[PBE+D3(BJ)] ε-indium monoselenide, neutral Se vacancy (V_Se) (site 1 of 2), 32-atom simulation cell: mean outward shift of the defect site's first shell of neighbours = -0.281 Å, largest shift of a host atom = 0.283 Å
[HSE06@PBE] Nb2AsPO10 (P-4m2, no. 115): computed band gap = 5.24 eV
[DFT-PBEsol] W2MoTaN4(11-20) (P3m1, no. 156), slab thickness = 4.3 Å (remark: doubtful: it includes the strain energy of another functional's geometry): surface energy = 2.99 J/m²
[PBE0@PBE] β-yttrium disilicate (C2/m, no. 12): computed smallest direct gap = 7.359 eV
[PBE0@PBE] ordered In0.5Ga0.5As0.5P0.5(11-20) (P3m1, no. 156), slab thickness = 8.3 Å: computed smallest direct gap = 2.617 eV
[DFT-PBEsol] Bi4Te2Se(11-20) (R-3m, no. 166), slab thickness = 4.4 Å: surface energy = 0.37 J/m²
[SCAN] 4H-SiC (P63mc), P substituting for C (site 1 of 2), 1 in 16 (remark: doubtful: it includes the strain energy of another functional's geometry): substitution energy = 3.05 eV
[MACE-MPA-0 (machine-learned potential)] AgCuGeSe3 (Cm, no. 8): shear modulus (Hill average) = 15.26 GPa, Young's modulus (Hill average) = 41.46 GPa